Calculated properties

formula & space group & theory & mean distance from Pt to its 4 nearest neighbours [Å] & mean distance from Pd to its 4 nearest neighbours [Å] \\
\hline
LaPdPt$_{3}$Al$_{3}$ & P2/m & DFT-r2SCAN & 2.589 & 2.538 \\